Task: estimate the DFT (LDA) result for a (11-20)-oriented InGa4As5 surface (R3m) (thickness t = 6.1 Å).
Answer: ionization energy 5.06 eV

Q: What does HSE06@PBE give for Mo4Se7Te (Pm)?
A: The calculated widest gap near the Fermi level is 1.125 eV and the calculated gap between filled and empty levels is 1.125 eV.

Task: estimate the optB88-vdW result for a (11-20)-oriented AuCd surface (R-3m) (thickness t = 9.0 Å) (remark: doubtful: it includes the strain energy of another functional's geometry).
Answer: surface energy 0.80 J/m²

Task: estimate the DFT-PBE result for N substituting for O (site 2 of 2) in SrTiO3 (P4/mmm) (under +1% of biaxial strain in the (001) plane, 1 in 18).
Answer: net spin moment of the cell 1 μB and largest spin moment on one atom 0.746 μB